According to r2SCAN+rVV10 on rescaled r2SCAN geometries, interstitial oxygen diffusion in MoP [P6̄m2] (remark: not checked against measurements) has an E_m in the (001) plane (w/o ZPE) of 2.38 eV and a migration energy E_m within the (001) plane including r2SCAN ZPE of 2.37 eV.

At the PBEsol on rescaled r2SCAN geometries level, interstitial chlorine diffusion in CTa₂ [P3̄m1] (at rest Cl takes a site of C and pushes that atom out) (remark: not checked against measurements; the lowest interstitial has a host atom off its site, which may take a high barrier to reach; in the undisturbed crystal it would dissolve less, bind to vacancies more strongly and perhaps move faster; one hop wasn't confirmed by a DFT saddle, so a barrier may be higher; reaching this path from the most stable site may cost more) shows an E_m in the (001) plane (w/o ZPE) of 2.67 eV and a migration energy E_m within the (001) plane including r2SCAN ZPE of 2.67 eV.

According to RPBE on rescaled r2SCAN geometries, interstitial boron diffusion in Al₃Ni₂ [P3̄m1] (at rest B takes a site of Ni and pushes that atom out) (remark: not checked against measurements; the lowest interstitial has a host atom off its site, which may take a high barrier to reach; in the undisturbed crystal it would dissolve less, bind to vacancies more strongly and perhaps move faster; reaching this path from the most stable site may cost more) has an E_m in the (001) plane (w/o ZPE) of 0.66 eV and a migration energy E_m within the (001) plane including r2SCAN ZPE of 0.66 eV.

According to RPBE on rescaled r2SCAN geometries, interstitial carbon diffusion in Si₂W [I4/mmm] (remark: not checked against measurements) has an E_m in the (001) plane (w/o ZPE) of 0.86 eV and a migration energy E_m within the (001) plane including r2SCAN ZPE of 0.83 eV.

At the PBEsol on rescaled r2SCAN geometries level, interstitial hydrogen diffusion in C₂SiTi₃ [P6₃/mmc] (remark: not checked against measurements) shows an E_m in the (001) plane (w/o ZPE) of 0.35 eV and a migration energy E_m within the (001) plane including r2SCAN ZPE of 0.35 eV.